Calculated properties

[r2SCAN+rVV10] a shorted capacitor of polar (Pca21) Hf0.5Zr0.5O2 (001) between Co-ended CoSi2(001) electrodes, 8 cation planes thick, ordered alloy, fluorite-type CoSi2 strained to fit the film, abrupt single-domain model, polarization counted from cubic fluorite, polarized from bottom to top, with one O vacancy in the outermost layer at the top interface, one per 53 Å², neutral cell, planes counted from the interface that the polarization points away from (remark: not checked against measurements; the electrode is strained by up to 5.1%): cation ⟨q_Bader⟩ in cation layer 1 = 2.61 e, cation ⟨q_Bader⟩ in cation layer 2 = 2.67 e, cation ⟨q_Bader⟩ in cation layer 3 = 2.67 e, cation ⟨q_Bader⟩ in cation layer 4 = 2.67 e, cation ⟨q_Bader⟩ in cation layer 5 = 2.67 e, cation ⟨q_Bader⟩ in cation layer 6 = 2.67 e
[r2SCAN+rVV10] wurtzite Al₀.₆₇Sc₀.₃₃N(0001) film sandwiched between two Pd(111) electrodes under short-circuit boundary conditions, 8-cation-layer monodomain film, minority cations ordered in zigzag chains, sharp interfaces, fcc Pd electrodes strained to the film lattice, layer index increasing in the direction of the polarization (remark: not checked against measurements): cation ⟨q_Bader⟩ in cation layer 1 = 2.22 e, cation ⟨q_Bader⟩ in cation layer 2 = 2.23 e, cation ⟨q_Bader⟩ in cation layer 3 = 2.23 e, cation ⟨q_Bader⟩ in cation layer 4 = 2.23 e, cation ⟨q_Bader⟩ in cation layer 5 = 2.23 e, cation ⟨q_Bader⟩ in cation layer 6 = 2.23 e
[r2SCAN+rVV10] a shorted capacitor of polar (Pca21) Hf0.5Zr0.5O2 (111) between Ru(0001) electrodes, 6 cation planes thick, ordered alloy, at -1% biaxial strain, hcp Ru strained to fit the film, abrupt single-domain model, polarization counted from cubic fluorite, planes counted from the interface that the polarization points away from (remark: not checked against measurements): cation ⟨q_Bader⟩ in cation layer 1 = 2.57 e, cation ⟨q_Bader⟩ in cation layer 2 = 2.67 e, cation ⟨q_Bader⟩ in cation layer 3 = 2.67 e, cation ⟨q_Bader⟩ in cation layer 4 = 2.67 e, cation ⟨q_Bader⟩ in cation layer 5 = 2.67 e, cation ⟨q_Bader⟩ in cation layer 6 = 2.52 e
[r2SCAN+rVV10] wurtzite Al₀.₆₇Sc₀.₃₃N(0001) film sandwiched between two Pt(111) electrodes under short-circuit boundary conditions, 8 cation planes thick, ordered alloy with zigzag chains of the rarer cation, fcc Pt strained to fit the film, abrupt single-domain model, with Mg in place of all the outermost cations at its top interface, polarized toward the top interface, polarity named as it started, planes counted from the interface that the polarization points away from (remark: not checked against measurements; the film didn't stay uniform, so its phase and any polarization are only the starting ones): cation ⟨q_Bader⟩ in cation layer 1 = 2.24 e, cation ⟨q_Bader⟩ in cation layer 2 = 2.24 e, cation ⟨q_Bader⟩ in cation layer 3 = 2.24 e, cation ⟨q_Bader⟩ in cation layer 4 = 2.24 e, cation ⟨q_Bader⟩ in cation layer 5 = 2.24 e, cation ⟨q_Bader⟩ in cation layer 6 = 2.24 e
[r2SCAN+rVV10] short-circuited capacitor of tetragonal P4mm BaTiO₃(001) with TiC(001) electrodes, 17 cation planes thick, ending in BaO, rock-salt TiC strained to fit the film, abrupt single-domain model, planes counted from the interface that the polarization points away from (remark: not checked against measurements; the electrode is strained by up to 8.2%): cation ⟨q_Bader⟩ in cation layer 1 = 1.50 e, cation ⟨q_Bader⟩ in cation layer 2 = 2.27 e, cation ⟨q_Bader⟩ in cation layer 3 = 1.56 e, cation ⟨q_Bader⟩ in cation layer 4 = 2.28 e, cation ⟨q_Bader⟩ in cation layer 5 = 1.56 e, cation ⟨q_Bader⟩ in cation layer 6 = 2.28 e
[r2SCAN+rVV10] tetragonal (P4mm) BaTiO₃(001) sandwiched between short-circuited Au(001) electrodes, 17 cation planes thick, ending in BaO, fcc Au strained to fit the film, abrupt single-domain model, planes counted from the interface that the polarization points away from (remark: not checked against measurements): cation ⟨q_Bader⟩ in cation layer 1 = 1.52 e, cation ⟨q_Bader⟩ in cation layer 2 = 2.30 e, cation ⟨q_Bader⟩ in cation layer 3 = 1.56 e, cation ⟨q_Bader⟩ in cation layer 4 = 2.30 e, cation ⟨q_Bader⟩ in cation layer 5 = 1.56 e, cation ⟨q_Bader⟩ in cation layer 6 = 2.30 e
[r2SCAN+rVV10] short-circuited Mo(110)/Hf₀.₅Zr₀.₅O₂(001)/Mo(110) capacitor with a polar Pca2_1 film, 8 cation planes thick, ordered alloy, bcc Mo strained to fit the film, abrupt single-domain model, polarization counted from cubic fluorite, polarized from bottom to top, with one O vacancy between cation planes 1 and 2 from the bottom, on a site that is threefold in the bulk, one per 79 Å², neutral cell, planes counted from the interface that the polarization points away from (remark: not checked against measurements): cation ⟨q_Bader⟩ in cation layer 1 = 2.35 e, cation ⟨q_Bader⟩ in cation layer 2 = 2.66 e, cation ⟨q_Bader⟩ in cation layer 3 = 2.67 e, cation ⟨q_Bader⟩ in cation layer 4 = 2.67 e, cation ⟨q_Bader⟩ in cation layer 5 = 2.67 e, cation ⟨q_Bader⟩ in cation layer 6 = 2.67 e
[r2SCAN+rVV10] tetragonal (P4mm) PbTiO₃(001) sandwiched between short-circuited Pt(001) electrodes, 17 cation planes thick, ending in TiO2, at -1% biaxial strain, fcc Pt strained to fit the film, abrupt single-domain model, planes counted from the interface that the polarization points away from (remark: not checked against measurements): cation ⟨q_Bader⟩ in cation layer 1 = 2.24 e, cation ⟨q_Bader⟩ in cation layer 2 = 1.43 e, cation ⟨q_Bader⟩ in cation layer 3 = 2.28 e, cation ⟨q_Bader⟩ in cation layer 4 = 1.43 e, cation ⟨q_Bader⟩ in cation layer 5 = 2.28 e, cation ⟨q_Bader⟩ in cation layer 6 = 1.43 e
[r2SCAN+rVV10] short-circuited W(110)/Hf₀.₅Zr₀.₅O₂(001)/W(110) capacitor with a polar Pca2_1 film, 8 cation planes thick, ordered alloy, bcc W strained to fit the film, abrupt single-domain model, polarization counted from cubic fluorite, with W in place of all the outermost cations and 1 O added for each outermost cation at its top interface, polarized away from the top interface, planes counted from the interface that the polarization points away from (remark: not checked against measurements; the film became distorted at an interface): cation ⟨q_Bader⟩ in cation layer 1 = 2.44 e, cation ⟨q_Bader⟩ in cation layer 2 = 2.68 e, cation ⟨q_Bader⟩ in cation layer 3 = 2.67 e, cation ⟨q_Bader⟩ in cation layer 4 = 2.67 e, cation ⟨q_Bader⟩ in cation layer 5 = 2.67 e, cation ⟨q_Bader⟩ in cation layer 6 = 2.67 e